Simulation summary

| formula | symmetry | case | method | remark | result |
|---|---|---|---|---|---|
| MgLa₂TlN | P4/mmm | - | SevenNet-l3i5 (machine-learned potential) | - | lowest zone-center optical phonon frequency (negative if imaginary) 36.65 1/cm |
| K2NiF4-type Rb2ZnF4 | I4/mmm | - | DFT (PBEsol) | - | lowest zone-center optical phonon frequency (negative if imaginary) 75.09 1/cm; ⟨ε_∞⟩ 2.337; mean long-wavelength refractive index 1.529; birefringence Δn (n_e − n_o) -0.012 |
| Na₂PbSnCl₆ | R3 | - | DFT (r2SCAN) | - | lowest zone-center optical phonon frequency (negative if imaginary) 52.42 1/cm |
| KB₃S₅ | P1 | - | BEEF-vdW | - | lowest zone-center optical phonon frequency (negative if imaginary) 70.50 1/cm |
| ordered SnS₀.₄Se₀.₆ | R3̄m | cell parameters taken from Pb₅S₂Se₃ | PET-OMAD-S (machine-learned potential) | - | lowest zone-center optical phonon frequency (negative if imaginary) -67.42 1/cm |
| Mg4InGaBi2N8 | Pm | - | DFT (r2SCAN) | - | lowest zone-center optical phonon frequency (negative if imaginary) 75.89 1/cm |
| SO2 | P212121 | at 2 GPa | HSE06+D3(BJ) | - | lowest zone-center optical phonon frequency (negative if imaginary) 68.60 1/cm |
| Be4CdTe5 | I-4m2 | -1.6% uniaxial strain along [001] | GFN1-xTB (tight binding) | - | lowest zone-center optical phonon frequency (negative if imaginary) 46.91 1/cm |
| SrSc2O4 | Cmcm | - | DFT (r2SCAN) | - | lowest zone-center optical phonon frequency (negative if imaginary) 97.24 1/cm; orientation-averaged phonon thermal conductivity at 300 K 8.745 W/(m K); κ_l,avg (300 K, no isotope scattering) 8.769 W/(m K) |
| cubic perovskite RbCaCl₃ | - | - | hybrid DFT (HSE06) | - | lowest zone-center optical phonon frequency (negative if imaginary) 11.00 1/cm |
| Hf₂PtSe₃STe₂ | Cm | (001) plane strained biaxially by +2% | rVV10 | - | lowest zone-center optical phonon frequency (negative if imaginary) 40.67 1/cm |
| ordered AlSe₀.₅S₀.₅ | P3m1 | cell parameters taken from Ga₂SeS | HSE06+D3 | - | lowest zone-center optical phonon frequency (negative if imaginary) 21.00 1/cm |
| AgSn₂ | Fm3̄m | (111) plane strained biaxially by -1.6% | vdW-DF | - | lowest zone-center optical phonon frequency (negative if imaginary) 64.70 1/cm |
| Ni₅Ag | P4/mmm | cell parameters taken from Pd₅Ag | DFT (r2SCAN) | doubtful: a control may not isolate what it is meant to, or may not be quite as described | lowest zone-center optical phonon frequency (negative if imaginary) -63.59 1/cm |
| PtAg₃Zn₄ | P4/mmm | - | DFT (PBEsol) | - | lowest zone-center optical phonon frequency (negative if imaginary) 49.44 1/cm |
| BaSrCdAs2 | Cmc21 | -2% biaxial strain in the (001) plane | hybrid DFT (HSE06) | - | lowest zone-center optical phonon frequency (negative if imaginary) 62.53 1/cm |